Calculated properties

crystal, symmetry, theory, rigidity modulus [GPa], elastic modulus (E) [GPa]
orthorhombic Tm2InTe, Cmcm, r2SCAN+rVV10, 39, 98
tetragonal Sm5Bi4Te, I4/m, r2SCAN+rVV10, 37, 92
hexagonal CaCuBi, P63/mmc, r²SCAN, 32, 80
orthorhombic TlGeS2, Pnma, r²SCAN, 10, 26
BiTiNbO6, Pna21, r²SCAN, 78, 197
rhombohedral Pt3Ge4, R-3m, r²SCAN, 29, 80
Ba2PdGe3, Fmmm, r²SCAN, 31, 79
Ta4Ni2C, Fd-3m, r²SCAN, 115, 298
tetragonal Zr2Ir, I4/mcm, r2SCAN+rVV10, 34, 95
cubic Sr3Ni4Zn4, I-43m, r²SCAN, 30, 80
orthorhombic Ca2PtO4, Pbam, r²SCAN, 63, 164
tetragonal MoRh6Sn, P4/mmm, r²SCAN, 130, 333